Q: What does r2SCAN + T-matrix and Boltzmann transport give for molybdenum in an interstitial position in c-BP (zero net charge) (remark: this method missed its lab check; may not be converged in the phonon mesh; rough, as an atom is too loosely held to be harmonic)?
A: The defect density required to reduce the lattice thermal conductivity by 10% at room temperature is 7.1e+17 cm^-3 and the defect density required to reduce the lattice thermal conductivity by 50% at room temperature is 1e+19 cm^-3.

Q: What does PBE0-D3(BJ) on r2SCAN+rVV10 geometries give for one Kr atom in amorphous phase of TiSi2O6 (at the minimum-energy site of one simulation cell, centre 3.21 Å from the closest atom of the guest-free glass, closest contact Kr···O = 3.25 Å) (remark: not checked against measurements; a learned potential made the glass)?
A: The ΔE_sol (free gas → dissolved state, negative if exothermic) is -0.31 eV.

Q: What does HSE06 on r2SCAN+rVV10 geometries give for orthorhombic antipolar Hf0.25Zr0.75O2 (space group No. 61, Pbca) containing yttrium on 6.25% of its cation sites and charge-balancing oxygen vacancies on 1.56% of its O sites (stress-free, Zr23Hf7Y2O63 SQS supercell, one configuration) (remark: not checked against measurements)?
A: The E − E_Pca2_1 is -5.1 meV per formula unit.

Q: What does transition-state theory on PBEsol give for a single Al adatom on Zr(0001) (remark: the same calculation in r2SCAN+rVV10 missed its lab check on barriers)?
A: The hopping rate per path in the easiest direction at 25 °C is 8.9e+10 s⁻¹ and the hopping rate per path in the easiest direction at 100 °C is 1.9e+11 s⁻¹.

Task: estimate the PBEsol on HSE06 geometries result for Re on Ga's site in wurtzite GaN (space group P63mc) (charge +1, spin 1/2, about Cs symmetry, nucleus: Ga with 4 N at 1.94 to 1.98 Å, 3.28 Å from the atom with the most spin, mean of 2 alike).
Answer: e²qQ/h for ⁶⁹Ga 9.14 MHz and spin density integrated over the atom's Voronoi cell 0.008 electrons

Task: estimate the HSE06 result for N on O's site next to N on O's site in anatase TiO2 (space group I41/amd) (charge +1, spin 1/2, about Cs symmetry, nucleus: Ti with 4 O at 1.84 to 1.93 Å and 2 N at 1.90 to 2.23 Å, 2.23 Å from the atom with the most spin) (remark: this charge is never the stable one).
Answer: spin density integrated over the atom's Voronoi cell 0.005 electrons, spin-up minus spin-down s occupation in the atom's PAW sphere -0.001 electrons, PAW-sphere p spin population of the atom -0.001 electrons and Nd↑ − Nd↓ in the atom's PAW sphere 0.005 electrons

Q: What does r2SCAN give for tetragonal (P42/nmc) HfO2 with Be on 3.12% of the cation sites and compensating vacancies on 1.56% of the O sites (clamped to the polar phase's (111) plane at -2% biaxial strain, in its own lowest orientation, one quasi-random Hf31BeO63 cell) (remark: the same calculation in r2SCAN+rVV10 missed its lab check; the tetragonal cell is distorted, and is tetragonal only on average)?
A: The mean strain-clamped static permittivity, electronic plus ionic is 28.0, the out-of-plane static permittivity at fixed strain, fourfold axis about 55° from the film normal is 29.8, the lowest principal static κ at fixed strain is 19.0, the median principal value of the static relative permittivity tensor, constant strain is 32.4 and the largest principal static dielectric constant at fixed strain is 32.7.

Q: What does r2SCAN with semicore states give for a Ga atom (bonded to 5 O at 1.82 to 2.18 Å) in Ga2O3 (amorphous) (quenched, defect-free, sample ID 7) (remark: such values missed their lab check; a learned potential made the glass)?
A: The ⁷¹Ga quadrupolar coupling constant C_Q is -22.5 MHz.